DFT results

splitting of surface-bound Ta(CH₃O)₄N into surface-bound Ta(CH₃O)₃N and CH₃O on the nitrogen-terminated (10-11) face of the epsilon phase of TaN by rev-vdW-DF2 => d_TS(Ta-O), breaking bond 2.86 Å, magnitude of the TS imaginary frequency with the slab atoms held fixed 75 cm⁻¹, net adsorbate charge at the transition state from Bader analysis -1.27 e, zero-point vibrational energy correction to the forward reaction barrier -0.07 eV